Simulation summary

When orthorhombic InMgLi in Pnma, no. 62 is calculated with a learned potential, harmonic, on a structure that the potential relaxed and DFT didn't, the lowest Γ-point optical phonon frequency from a machine-learned potential (negative if imaginary) is 61 1/cm, the maximum phonon frequency at Γ from a machine-learned interatomic potential (no NAC) is 327 1/cm, the lowest vibrational wavenumber among modes that double the unit cell (machine-learned force field, negative when imaginary) is 36 1/cm, the MLIP minimum phonon frequency ω_min (negative if imaginary, otherwise 0) is 0 1/cm, the highest phonon wavenumber calculated with a machine-learning force field is 328 1/cm and the average phonon frequency from a machine-learning interatomic potential is 182 1/cm. We ran r2SCAN meta-GGA on Na5Ca2Al(PO4)4 in Cc (remark: without LO-TO splitting) and found that its highest phonon wavenumber at q = 0 (without LO–TO splitting) is 1173 1/cm. When monoclinic Rb₂GeS₃ in C2/m, no. 12 is calculated with HSE06 hybrid DFT, the theoretical band gap is 3.4 eV. We ran HSE06 hybrid DFT on monoclinic Ti₃Ba₈SiS₁₆ in Pm, no. 6 and found that its theoretical lowest direct bandgap is 3.11 eV.